According to r2SCAN, Sn2Ge4Te3S3 (No. 6) (remark: doubtful) has a hole mass (harmonic mean over directions) of 0.294 m_e.
According to r2SCAN+rVV10+SOC, Hf2SnSSe5 (Cm) (remark: doubtful: the gap is so narrow that the bands may be inverted) has a hole mass (harmonic mean over directions) of 0.265 m_e.